We ran harmonic transition-state theory on r2SCAN+rVV10//rev-vdW-DF2 on transfer of OH from adsorbed Ru(OH) to the Ru(0001) surface, leaving a Ru adatom (remark: the same calculation in rev-vdW-DF2 missed its lab check on barriers) and found that its log10 of the forward rate constant in s⁻¹ (200 °C) is 3.2, its log10 of the forward rate constant in s⁻¹ (300 °C) is 4.8, its log10 of the forward rate constant in s⁻¹ (400 °C) is 5.9 and its log10 of the backward rate constant in s⁻¹ (300 °C, per site at unit coverages) is 8.4.